m-ZrO2 (-111) slab in vacuum (P21/c, 5 cation layers), per face and per 44 Å² cell: 4 O exchanged, each for 2 F; r2SCAN+rVV10 (remark: not checked against measurements); surface stress along the cell's 6.76 Å edge (positive if tensile): -0.02 N/m; surface stress perpendicular to the cell's 6.76 Å edge (positive if tensile): -1.08 N/m; magnitude of the shear surface stress along the cell's 6.76 Å edge: 0.54 N/m